Simulation summary

Ba2O6RuSn [P4/mmm] by HSE06 hybrid DFT => maximum local spin moment 1.471 μ_B